DFT results

| compound | symmetry | functional | density of states N(E) averaged over approximately EF ± 0.4 eV [states/eV per atom] | spin polarization near the Fermi level [%] | maximum site-projected spin moment [μ_B] |
|---|---|---|---|---|---|
| CrMnP2 | Pmn21 | HSE12 | 0.104 | -76.58 | 3.017 |